Calculated properties

Calculations on the reaction O-H* + AlMe3 → O-AlMe2* + CH4 (AlMe3 = trimethylaluminium) at a full inhibitor layer of acetic acid (bound by AcOH + OH* → C2H3O2* + H2O; 3.4 per nm²), less one molecule per cell, on amorphous SiO2 with 4.1 OH per nm² (1.45 nm² cell) with r2SCAN+rVV10 (remark: one patch of a glass that a learned potential made; the slab has a lower form) yield an atoms-in-molecules (AIM) charge of the reacting O atom at the transition state of -1.58 e, an atoms-in-molecules (AIM) charge of the reacting H atom at the transition state of 0.55 e, an atoms-in-molecules (AIM) charge of the reacting Al atom at the transition state of 2.42 e and an atoms-in-molecules (AIM) charge of the reacting C atom at the transition state of -0.69 e.